First-principles data

interstitial C at the coincidence interface of Pnma NiSi(010) with two sheets of graphene, 1.13 nm² per solute atom, 4:21 coincidence of surface unit cells, 12.6° in-plane rotation, strain in graphene of 2.4% and 1%
functional: r2SCAN+rVV10
remark: not checked against measurements; an idealized interface, with no sites tried inside the graphene
surface segregation energy of an interstitial solute from bulk NiSi onto the NiSi fracture surface (< 0 when bound): -2.61 eV